formula & system & method & remark & result \\
\hline
wurtzite AlN with Y on 8.33% of the cation sites & (0001) film at 0% biaxial strain, one quasi-random Al44Y4N48 cell, single domain & DFT-r2SCAN & the same calculation in r2SCAN+rVV10 missed its lab check & piezoelectric modulus d33,f of a laterally clamped film along the surface normal 5.06 pm/V \\
wurtzite-structure GaN containing 8.33 at.% zinc and 8.33 at.% silicon relative to total cations & (0001) film at +2% biaxial strain, one quasi-random Ga40Zn4Si4N48 cell, single domain & DFT-PBEsol & the same calculation in r2SCAN+rVV10 missed its lab check & piezoelectric modulus d33,f of a laterally clamped film along the surface normal 2.89 pm/V \\
wz-AlN with a cation-site Sc concentration of 41.7% & (0001) film at -1% biaxial strain, one quasi-random Al28Sc20N48 cell, single domain & DFT (LDA) & not checked against measurements; functionals disagree widely & piezoelectric modulus d33,f of a laterally clamped film along the surface normal 18.03 pm/V \\
polar orthorhombic (Pca21) Hf0.5Zr0.5O2 with Zn on 3.12% of the cation sites and compensating vacancies on 1.56% of the O sites & (001) film at +2% biaxial strain, one quasi-random Zr16Hf15ZnO63 cell, single domain, axis 1 the long one and 3 along the polarization as counted from fluorite & r2SCAN+rVV10 & not checked against measurements & piezoelectric modulus d33,f of a laterally clamped film along the surface normal -5.53 pm/V \\
polar orthorhombic (Pca21) Hf0.5Zr0.5O2 with Ti on 6.25% of the cation sites & (111) film at +1% biaxial strain, one quasi-random Hf15Zr15Ti2O64 cell, single domain, axis 1 the long one and 3 along the polarization as counted from fluorite & r2SCAN+rVV10 & not checked against measurements & piezoelectric modulus d33,f of a laterally clamped film along the surface normal -2.04 pm/V \\
Pca2₁ ZrO2 with 6.25% Ga on cation sites, compensated by vacancies on 1.56% of O sites & (111) film at +2% biaxial strain, one quasi-random Zr30Ga2O63 cell, single domain, axis 1 the long one and 3 along the polarization as counted from fluorite & DFT-PBEsol & not checked against measurements & piezoelectric modulus d33,f of a laterally clamped film along the surface normal 3.19 pm/V \\
polar orthorhombic (Pca21) ZrO2 with Ca on 3.12% of the cation sites and compensating vacancies on 1.56% of the O sites & (111) film at +1% biaxial strain, one quasi-random Zr31CaO63 cell, single domain, axis 1 the long one and 3 along the polarization as counted from fluorite & DFT-PBEsol & not checked against measurements & piezoelectric modulus d33,f of a laterally clamped film along the surface normal -1.17 pm/V \\
wz-GaN with a cation-site In concentration of 16.7% & (0001) film at +3% biaxial strain, one quasi-random Ga40In8N48 cell, single domain & DFT (LDA) & the same calculation in r2SCAN+rVV10 missed its lab check & piezoelectric modulus d33,f of a laterally clamped film along the surface normal 4.17 pm/V \\
Pca2₁ HfO2 with 12.5% Sc on cation sites, compensated by vacancies on 3.12% of O sites & (111) film at 0% biaxial strain, one quasi-random Hf28Sc4O62 cell, single domain, axis 1 the long one and 3 along the polarization as counted from fluorite & DFT-r2SCAN & not checked against measurements & piezoelectric modulus d33,f of a laterally clamped film along the surface normal -1.96 pm/V \\
Pca2₁ Hf0.75Zr0.25O2 with 12.5% La on cation sites, compensated by vacancies on 3.12% of O sites & stress-free, one quasi-random Hf21Zr7La4O62 cell, single domain, axis 1 the long one and 3 along the polarization as counted from fluorite & DFT-r2SCAN & not checked against measurements; functionals disagree widely & d33,f piezo coefficient of a clamped thin film (c-axis direction) 8.07 pm/V \\
Pca2₁ Hf0.5Zr0.5O2 with 3.12% Ca on cation sites, compensated by vacancies on 1.56% of O sites & (111) film at +2% biaxial strain, one quasi-random Zr16Hf15CaO63 cell, single domain, axis 1 the long one and 3 along the polarization as counted from fluorite & DFT-r2SCAN & not checked against measurements & piezoelectric modulus d33,f of a laterally clamped film along the surface normal -0.23 pm/V \\
polar orthorhombic (Pca21) ZrO2 with Sc on 6.25% of the cation sites and compensating vacancies on 1.56% of the O sites & (111) film at +1% biaxial strain, one quasi-random Zr30Sc2O63 cell, single domain, axis 1 the long one and 3 along the polarization as counted from fluorite & DFT (LDA) & not checked against measurements & piezoelectric modulus d33,f of a laterally clamped film along the surface normal -0.01 pm/V \\